Calculated properties

At the DFT-r2SCAN level, the (010) surface of Sc3As2S (Immm) (5.3 Å film) shows a surface energy of 0.7 J/m². According to HSE12s, NiPt4Co2Fe3 (110) (#25) (thickness t = 8.6 Å) (remark: doubtful: it includes the strain energy of another functional's geometry) has a surface energy of 1.6 J/m².